Simulation summary

* Zn_i in amorphous Nb2O5, q = +2, midgap Fermi level, mean over the most stable site in each supercell: DFT (r2SCAN) (remark: not checked against measurements; a learned potential made the glass) E_sol vs. bulk Zn -2.63 eV, solution energy with a gas-phase Zn atom as reference -4.10 eV
* ZrSi2 in Cmcm, V on Zr's site, rich limits set by the pure elements or spontaneous vacancies, ignoring other compounds: optB86b-vdW on r2SCAN geometries (remark: not checked against measurements) solution energy of V under Zr-rich conditions, relative to bulk V 1.92 eV, solution energy of V under Si-rich conditions, relative to bulk V -0.09 eV
* MoN in Pnma, no. 62, Rh substituting for N (RhN), chemical-potential range limited by precipitation of the pure elements or by vacancies forming spontaneously, without other compounds as competing phases: PBEsol on r2SCAN geometries (remark: not checked against measurements; the perfect host can distort, which makes this less sure) solution energy of Rh under Mo-rich conditions, relative to bulk Rh 4.77 eV, solution energy of Rh under N-rich conditions, relative to bulk Rh 5.84 eV
* RuSi in Pm-3m, no. 221, I at an interstitial site (I_i), lowest-energy site, I kicks out Si and occupies its site, I coordinated by 8 Ru and 7 Si, host Si displaced off-lattice, I referenced to HI with H2 as by-product: PBEsol on rescaled r2SCAN geometries (remark: not checked against measurements; the small cell strains the interstitial, raising its energy) solution energy without ZPE correction 11.60 eV, solution energy including r2SCAN zero-point energy 11.62 eV
* Ti2N in P42/mnm, no. 136, Pd substituting for N (PdN): PBEsol on r2SCAN geometries (remark: not checked against measurements) solution energy of Pd relative to bulk Pd and N2 7.40 eV
* AuAl2 in Fm-3m, Nb on Al's site: optB86b-vdW on r2SCAN geometries (remark: not checked against measurements) heat of solution of niobium (references: bulk Nb and bulk Al) 1.83 eV
* IrO2 in P42/mnm, no. 136, Na substituting for Ir (NaIr): DFT (r2SCAN) (remark: not checked against measurements) heat of solution of sodium (references: bulk Na and bulk Ir) 0.18 eV
* TiB2 in P6/mmm, no. 191, Pt at an interstitial site (Pt_i): DFT (r2SCAN) (remark: not checked against measurements; may not be converged with the cell's size; it pushes an atom of B off its site) E_sol(Pt) vs. bulk Pt 9.70 eV